Calculated properties

Compound; Space group; Theory; Bulk elastic modulus [GPa]
YAuNiGe₂; I-4m2, tetragonal; PET-OMat-S (machine-learned potential); 104
BaMgAl₃; I-4m2, tetragonal; GGA-PBEsol; 49